* diamond-cubic Si Σ3 (22-1)/(001)[1-10] ATGB: HSE06 (remark: from thin grains and few k-points, so it can be tenths of an eV off; the two grains' band edges are offset, which narrows the gap) computed band gap 0.77 eV, highest occupied level relative to the bulk valence band maximum 0.24 eV, lowest empty level relative to the bulk conduction band minimum -0.09 eV
* AlN (P6_3mc), wurtzite, uniaxial tension along [10-11], all other stress components relaxed: r2SCAN (remark: on a k-mesh that may miss the band edges) computed band gap (at 12.5% tensile strain) 3.77 eV, computed band gap (at 15% tensile strain) 3.48 eV, computed band gap (at 17.5% tensile strain) 3.21 eV, computed band gap (at 20% tensile strain) 2.95 eV, computed band gap (at 20.6% tensile strain) 2.88 eV, computed band gap (at 21.2% tensile strain) 2.79 eV